Simulation summary

compound & symmetry & system & functional & remark & result \\
\hline
TiVAs & P4/nmm & (100) surface, 10.6 Å film & PBEsol+DMFT & - & max. long-lived d moment (PM state) 0.645 μ_B; maximum short-time (τ = 0) d-shell moment 2.063 μ_B; quasiparticle mass enhancement 1.317 \\
Sc$_2$Rh$_4$ZnCd & P4/mmm, #123 & - & PBEsol+DMFT & - & max. long-lived d moment (PM state) 0.037 μ_B; maximum short-time (τ = 0) d-shell moment 1.114 μ_B; quasiparticle mass enhancement 1.093 \\
Mg$_6$YTi & P4/mmm, #123 & scandium incorporated on the yttrium sublattice (ScY), 1 in 4 & PBEsol+DMFT & - & max. long-lived d moment (PM state) 2.045 μ_B; maximum short-time (τ = 0) d-shell moment 2.530 μ_B \\
AgNi2AsO6 & R3 & neutral As vacancy, 40-atom cell & PBEsol+DMFT & - & max. long-lived d moment (PM state) 1.843 μ_B; maximum short-time (τ = 0) d-shell moment 1.901 μ_B \\
K$_2$MnSe$_2$ & Ibam, #72 & copper incorporated on the manganese sublattice (CuMn), 1 in 6 & PBEsol+DMFT & not the ground state & max. long-lived d moment (PM state) 4.761 μ_B; maximum short-time (τ = 0) d-shell moment 4.786 μ_B \\
Co3Cu3Ni2 & P2/m & - & PBEsol+DMFT & - & max. long-lived d moment (PM state) 1.230 μ_B; maximum short-time (τ = 0) d-shell moment 1.706 μ_B; quasiparticle mass enhancement 3.069 \\
CrMn2Ga & Fm-3m & - & PBEsol+DMFT & - & max. long-lived d moment (PM state) 0.746 μ_B; maximum short-time (τ = 0) d-shell moment 2.140 μ_B \\
CrAl & Fd$\bar{3}$m, #227 & neutral vacancy on the chromium sublattice (VCr), 32-atom cell & PBEsol+DMFT & - & max. long-lived d moment (PM state) 1.239 μ_B; maximum short-time (τ = 0) d-shell moment 2.452 μ_B \\
Sr$_3$HfNb$_2$O$_9$ & P4/mmm, #123 & neutral vacancy on the strontium sublattice (VSr) (site 2 of 2), 30-atom cell & PBEsol+DMFT & - & max. long-lived d moment (PM state) 0.167 μ_B; maximum short-time (τ = 0) d-shell moment 1.422 μ_B \\
VW$_2$CN$_2$ & P$\bar{6}$m2, #187 & neutral vacancy on the vanadium sublattice (v$_{\mathrm{V}}$), 24-atom cell & PBEsol+DMFT & - & max. long-lived d moment (PM state) 0.611 μ_B; maximum short-time (τ = 0) d-shell moment 1.786 μ_B \\
DyRuAsO (100) & P4/nmm, #129 & 4.0 Å film & PBEsol+DMFT & - & max. long-lived d moment (PM state) 0.167 μ_B; maximum short-time (τ = 0) d-shell moment 1.512 μ_B \\
Ti$_2$CF$_2$ MXene & - & - & PBEsol+DMFT & - & max. long-lived d moment (PM state) 0.106 μ_B; maximum short-time (τ = 0) d-shell moment 1.473 μ_B \\
LiNi2P2 & I4/mmm & neutral Ni vacancy, 25-atom cell & PBEsol+DMFT & - & max. long-lived d moment (PM state) 0.074 μ_B; maximum short-time (τ = 0) d-shell moment 0.998 μ_B \\
Ti3Pd4In2 & P-3m1 & (10-10) surface, 3.8 Å film & PBEsol+DMFT & - & max. long-lived d moment (PM state) 0.706 μ_B; maximum short-time (τ = 0) d-shell moment 1.752 μ_B; quasiparticle mass enhancement 1.571 \\
CoPdNi (100) & C2/m, #12 & 10.6 Å film & PBEsol+DMFT & - & max. long-lived d moment (PM state) 1.610 μ_B; maximum short-time (τ = 0) d-shell moment 1.878 μ_B; quasiparticle mass enhancement 4.666 \\
Fe3Ge & Fm-3m & In substituting for Fe (next to 4 Fe and 4 Ge), 16.7% In & PBEsol+DMFT & - & max. long-lived d moment (PM state) 1.758 μ_B; maximum short-time (τ = 0) d-shell moment 2.298 μ_B \\